Simulation summary

rev-vdW-DF2 predicts that Cu(111) with adsorbed BH has a d(B_ads–Cu_surf), shortest of 2.02 angstrom and a B–H bond length in the adsorbate of 1.20 angstrom.